## Ta2RuPd6 in C2/m, #12
r²SCAN results
avg. Im ε_inter for λ from 800 to 2500 nm: 47

## BiCuIn4Se8 in R3m, #160
r²SCAN+rVV10 results
L* (CIELAB colour): 65
a* coordinate in CIELAB color space: 0.00
CIE 1976 b* coordinate: -2
chroma C*: 2